First-principles data

the reaction Ir(acac)(CO)2* → Ir(acac)(CO)* + CO* on Ir(111) precovered with 3.7 NH per nm², 1.61 nm² cell, acac: acetylacetonate | harmonic transition-state theory on optB88-vdW//rev-vdW-DF2 (remark: the same calculation in rev-vdW-DF2 missed its lab check on clean surfaces' barriers; the layer has a lower arrangement that the search missed; the search may have missed a lower arrangement of the layer; may be too fast, as any rise to the separated fragments isn't counted) | log10 k$_{fwd}$ (s⁻¹) at 200 °C 6.2 | log10 k$_{fwd}$ (s⁻¹) at 300 °C 7.4 | log10 k$_{fwd}$ (s⁻¹) at 400 °C 8.3 | common logarithm of the reaction probability per surface collision from the gas phase at 300 °C, layer blocking not included 0.0
reaction Rh(C2H4)2(Cp)* → Rh(cyclo[CCHCHCHCH])(C2H4)2* + H* on Rh(211) precovered with 7.3 CO per nm², 1.78 nm² cell | harmonic transition-state theory on rev-vdW-DF2 (remark: this method missed its lab check on clean surfaces' barriers; an adsorbate's ring lies on the surface, and has nearly left its metal; an adsorbed state may be short-lived; may be too fast, as any rise to the separated fragments isn't counted) | log10 k$_{fwd}$ (s⁻¹) at 200 °C 10.1 | log10 k$_{fwd}$ (s⁻¹) at 300 °C 10.7 | log10 k$_{fwd}$ (s⁻¹) at 400 °C 11.1
elementary step Ru(acac)2(CO)$_{2}$(ads) → Ru(acac)(CO)$_{2}$(ads) + acac(ads) on CO-precovered Ru(0001) (5.7 CO/nm²), 1.59 nm² cell, acac: acetylacetonate | harmonic transition-state theory on optB88-vdW//rev-vdW-DF2 (remark: the same calculation in rev-vdW-DF2 missed its lab check on clean surfaces' barriers; a lower path may have been missed; DFT didn't follow the whole path; may be too fast, as any rise to the separated fragments isn't counted) | log10 k$_{fwd}$ (s⁻¹) at 200 °C 3.4 | log10 k$_{fwd}$ (s⁻¹) at 300 °C 5.2 | log10 k$_{fwd}$ (s⁻¹) at 400 °C 6.5
elementary step SiF$_{3}$CH$_{3}$* + * → CH$_{3}$* + SiF$_{3}$* on Pt(111) | harmonic transition-state theory on rev-vdW-DF2 (remark: this method missed its lab check on barriers) | log10 k$_{fwd}$ (s⁻¹) at 200 °C -1.2 | log10 k$_{fwd}$ (s⁻¹) at 300 °C 1.0 | log10 k$_{fwd}$ (s⁻¹) at 400 °C 2.5 | log10 of the reverse rate coefficient in s⁻¹ per surface site at 300 °C, for unit coverages of the reacting species -5.7 | log10 of the reaction probability per gas-surface collision at 300 °C -12.1
the reaction MoBr4* + H* → MoBr3* + HBr* on Mo(110) precovered with 10.7 H per nm², 1.12 nm² cell | harmonic transition-state theory on optB88-vdW//rev-vdW-DF2 (remark: the same calculation in rev-vdW-DF2 missed its lab check on clean surfaces' barriers; it may split as it lands; the barrier may be too high, as the path starts above the reactants' lowest state; no saddle, and the path may rise further; may be too fast, as any rise to the separated fragments isn't counted) | log10 of the forward rate constant in site⁻¹ s⁻¹ at 200 °C and unit coverages -19.7 | log10 of the forward rate constant in site⁻¹ s⁻¹ at 300 °C and unit coverages -13.7 | log10 of the forward rate constant in site⁻¹ s⁻¹ at 400 °C and unit coverages -9.5
reaction Al(CH3CH(CH2)CH3)3* → Al(CH3CH(CH2)CH3)2* + CH3CH(CH2)CH3* on Al-terminated RuAl(100) precovered with 1.9 Me-amd per nm², 1.61 nm² cell, Me-amd: N,N'-dimethylacetamidinate | harmonic transition-state theory on r2SCAN+rVV10//rev-vdW-DF2 (remark: the same calculation in rev-vdW-DF2 missed its lab check on clean surfaces' barriers; the barrier may be far too high, as the path may not begin at the reactant's lowest pose; the saddle has no imaginary mode on a rigid slab; may be too fast, as any rise to the separated fragments isn't counted) | log10 k$_{fwd}$ (s⁻¹) at 200 °C 5.3 | log10 k$_{fwd}$ (s⁻¹) at 300 °C 6.7 | log10 k$_{fwd}$ (s⁻¹) at 400 °C 7.8
reaction Al(CH$_{3}$)$_{3}$Cl* + NiCl* → Al(CH$_{3}$)$_{2}$Cl* + Ni(CH$_{3}$)Cl* on the Al-terminated NiAl(100) surface | harmonic transition-state theory on r2SCAN+rVV10//rev-vdW-DF2 (remark: the same calculation in rev-vdW-DF2 missed its lab check on barriers; a bond is so stretched that an adsorbate may be little more than its pieces; the saddle has no imaginary mode on a rigid slab; close to its periodic image, so may depend on the cell's size) | log10 of the forward rate constant in site⁻¹ s⁻¹ at 200 °C and unit coverages 6.3 | log10 of the forward rate constant in site⁻¹ s⁻¹ at 300 °C and unit coverages 7.4 | log10 of the forward rate constant in site⁻¹ s⁻¹ at 400 °C and unit coverages 8.3
splitting of adsorbed CH$_{2}$CH into adsorbed CH$_{2}$C and one hydrogen adatom on the silicon-terminated (210) face of HfSi (axis lengths b < c < a) | harmonic transition-state theory on rev-vdW-DF2 (remark: this method missed its lab check on barriers) | log10 k$_{fwd}$ (s⁻¹) at 200 °C 5.3 | log10 k$_{fwd}$ (s⁻¹) at 300 °C 6.7 | log10 k$_{fwd}$ (s⁻¹) at 400 °C 7.7 | log10 of the reverse rate coefficient in s⁻¹ per surface site at 300 °C, for unit coverages of the reacting species 7.7
elementary step SiH$_{2}$OH* + * → SiH$_{2}$* + OH* on Si-terminated Mo$_{5}$Si$_{3}$(110) | harmonic transition-state theory on rev-vdW-DF2 (remark: this method missed its lab check on barriers) | log10 k$_{fwd}$ (s⁻¹) at 200 °C 3.9 | log10 k$_{fwd}$ (s⁻¹) at 300 °C 5.5 | log10 k$_{fwd}$ (s⁻¹) at 400 °C 6.6 | log10 of the reverse rate coefficient in s⁻¹ per surface site at 300 °C, for unit coverages of the reacting species 8.6
reaction Ni(iPr-amd)* → Ni(CH3CH(CH3)NC(CH3)NC(CH3)CH3)* + H* on Al-terminated Ni2Al3(10-11), iPr-amd: N,N'-diisopropylacetamidinate | harmonic transition-state theory on RPBE//rev-vdW-DF2 (remark: the barrier may be too low, as DFT didn't follow the whole path) | log10 k$_{fwd}$ (s⁻¹) at 200 °C -4.4 | log10 k$_{fwd}$ (s⁻¹) at 300 °C -1.5 | log10 k$_{fwd}$ (s⁻¹) at 400 °C 0.6 | log10 of the reverse rate coefficient in s⁻¹ per surface site at 300 °C, for unit coverages of the reacting species -5.5
reaction Si2Cl6* → 2 SiCl3* on Si-terminated CoSi2(111) precovered with 0.7 iPr-dad per nm², 1.49 nm² cell, iPr-dad: 1,4-diisopropyl-1,4-diazabutadiene | harmonic transition-state theory on r2SCAN+rVV10//rev-vdW-DF2 (remark: the same calculation in rev-vdW-DF2 missed its lab check on clean surfaces' barriers; only an estimate, as no saddle converged; may be too fast, as any rise to the separated fragments isn't counted) | log10 k$_{fwd}$ (s⁻¹) at 200 °C -1.7 | log10 k$_{fwd}$ (s⁻¹) at 300 °C 0.8 | log10 k$_{fwd}$ (s⁻¹) at 400 °C 2.5 | common logarithm of the reaction probability per surface collision from the gas phase at 300 °C, layer blocking not included -10.4
the reaction Co(Me-amd)2* → Co(Me-amd)* + Me-amd* on Co/Si-terminated CoSi(100) precovered with 6.4 Cl per nm², 1.56 nm² cell, Me-amd: N,N'-dimethylacetamidinate | harmonic transition-state theory on RPBE//rev-vdW-DF2 (remark: the barrier may be far too high, as the path may not begin at the reactant's lowest pose; no saddle, and the path may rise further; may be too fast, as any rise to the separated fragments isn't counted; DFT didn't follow the whole path; the reactant is unbound in this method, so this means little) | log10 k$_{fwd}$ (s⁻¹) at 200 °C 5.3 | log10 k$_{fwd}$ (s⁻¹) at 300 °C 6.7 | log10 k$_{fwd}$ (s⁻¹) at 400 °C 7.7